| Crystal | Symmetry | System | Theory | Remark | Result |
|---|---|---|---|---|---|
| HfSSe | - | two-dimensional (2D) nanosheet, +1.6% uniaxial strain along a shortest lattice vector | GGA-PBE | - | ionisation energy 5.8 eV |
| trigonal manganese tungsten antimonide (MnWSb₂) | P3̄m1 | at 1.5 GPa | LAK | doubtful: the k-mesh, or the interpolation on it, may be too coarse | density of states at the Fermi level 0.366 states/eV per atom; average electron speed at the Fermi level 6.334 10⁵ m/s; spin polarisation in the vicinity of the Fermi level 12.01 % |